With r2SCAN with HSE06 band edges, we obtain for a vacancy on the lanthanum sublattice in orthorhombic La2TiO5 (site 4c at 0.14 0.25 0.56) (remark: further charges may be stable) an ε(+2/+3) − Ev of 0.21 eV, an Ec − ε(+2/+3) of 4.91 eV, an ε(0/+2) − Ev of 1.18 eV, an Ec − ε(0/+2) of 3.94 eV, an ε(-1/0) − Ev of 1.23 eV and an Ec − ε(-1/0) of 3.89 eV.

Calculations on Cl on O's site in Zn4V2O9 [P21] (site 2a at 0.01 0.18 0.08) with r2SCAN with HSE06 band edges yield an ε(0/+1) − Ev of 2.85 eV and an Ec − ε(0/+1) of 1.14 eV.

With HSE06, we obtain for a titanium-on-thulium antisite defect in pyrochlore Tm2Ti2O7 (remark: 4f levels left out) an ε(0/+1) − Ev of 3.36 eV and an Ec − ε(0/+1) of 1.05 eV.

Calculations on interstitial Y in Y3AlO6 [Cmc21] with DD-RSH-CAM yield an ε(+2/+3) − Ev of 5.56 eV, an Ec − ε(+2/+3) of 1.95 eV, an ε(+1/+2) − Ev of 6.16 eV, an Ec − ε(+1/+2) of 1.35 eV, an ε(0/+1) − Ev of 6.47 eV and an Ec − ε(0/+1) of 1.04 eV.

With r2SCAN with HSE06 band edges, we obtain for substitutional bismuth on the zirconium site in monoclinic ZrO2 [P2_1/c] (remark: further charges may be stable) an ε(-1/+1) − Ev of 1.97 eV and an Ec − ε(-1/+1) of 3.24 eV.

With DD-RSH-CAM, we obtain for substitutional niobium on the zirconium site in La2Zr2O7 [C2/m] an ε(0/+1) − Ev of 5.46 eV, an Ec − ε(0/+1) of 1.74 eV, an ε(-1/0) − Ev of 6.29 eV and an Ec − ε(-1/0) of 0.91 eV.

Calculations on the complex formed by a vacancy on the aluminum sublattice and substitutional nitrogen on the oxygen site in theta-Al2O3 with HSE06 (remark: N_O–v_Al(+4) may not be converged; N_O–v_Al can rearrange into a lower defect) yield an ε(+3/+4) − Ev of 0.46 eV and an Ec − ε(+3/+4) of 6.10 eV.

Calculations on a zirconium-on-lutetium antisite defect in Lu4Zr3O12 [P1] (site 1a at 0.09 0.55 0.25) with r2SCAN with HSE06 band edges (remark: further charges may be stable) yield an ε(0/+1) − Ev of 5.00 eV and an Ec − ε(0/+1) of 0.95 eV.

Calculations on substitutional fluorine on the sulfur site in I-Cu2WS4 with HSE06 yield an ε(0/+1) − Ev of 1.20 eV and an Ec − ε(0/+1) of 1.13 eV.

With r2SCAN with HSE06 band edges, we obtain for hydrogen in an interstitial position in AgZn3GaS5 [P1] an ε(-1/+1) − Ev of 1.81 eV and an Ec − ε(-1/+1) of 1.05 eV.

Calculations on substitutional fluorine on the sulfur site in Mg2Zn3SeS4 [I-4m2] (site 4f at 0 0.5 0.64) with r2SCAN with HSE06 band edges yield an ε(-1/+1) − Ev of 2.80 eV and an Ec − ε(-1/+1) of 0.73 eV.

With r2SCAN+rVV10 with HSE06 band edges, we obtain for interstitial selenium in CdI2-type SnSe2 an ε(0/+2) − Ev of 0.64 eV and an Ec − ε(0/+2) of 0.66 eV.